Crystal  Method  Remark  Result
ZnO(0001) contacted by Pd₅In₃  r2SCAN with HSE06 band edges  this method failed its lab check  electron injection barrier 0.15 eV; hole injection barrier 2.35 eV
Ba₂BiSbO₆(112̄0) deposited on PtAs₂(110)  r2SCAN+rVV10 with HSE06 band edges  -  valence band offset (film relative to the substrate) -0.92 eV
TiSi on Si(001), with segregated Pt  r2SCAN with HSE06 band edges  this method failed its lab check  electron injection barrier 0.59 eV; hole injection barrier 0.53 eV
cubic SrZrO₃(110) deposited on Ag₂SO₄(011)  r2SCAN+rVV10 with HSE06 band edges  -  valence band offset (film relative to the substrate) 0.39 eV; conduction band offset (film relative to the substrate) 2.08 eV
CaCd₂Sb₂(0001) with a PdCu₃(111) overlayer  r2SCAN+rVV10  -  d_min (film–substrate) 2.60 Å; interface dipole 0.96 eV
Ba₅Sb₄(100) with a Ta(100) overlayer  r2SCAN+rVV10  -  d_min (film–substrate) 3.01 Å; interface dipole 0.23 eV
TiN(001) on B-ended ScB2(0001) (aluminium diboride structure)  r2SCAN+rVV10  -  interface distance d_int 2.24 Å
SiGe(100) contacted by TiIr₃  r2SCAN with HSE06 band edges  this method failed its lab check  electron injection barrier 0.78 eV; hole injection barrier 0.26 eV
CdSe(0001̄) contacted by V₃Si  r2SCAN with HSE06 band edges  this method failed a lab check: a barrier's change between two contacts on one III–V crystal; this method failed a lab check: a barrier's change between two nitrides or other such compounds on Si or Ge  electron injection barrier 0.02 eV; hole injection barrier 1.40 eV
Au2Bi on AlP(001)  r2SCAN with HSE06 band edges  this method failed its lab check  electron injection barrier 0.95 eV; hole injection barrier 1.31 eV
vertical HfSe₃/WTeSe heterostructure of monolayers  r2SCAN+rVV10 with HSE06 band edges  -  conduction band offset (top layer relative to the bottom layer) -0.703 eV
In0.0625Ga0.9375As0.0625P0.5Sb0.4375/Ge on Ge(110)  HSE06+SOC  this method failed a lab check: barrier for electrons  conduction band offset (second layer relative to the first layer) -0.133 eV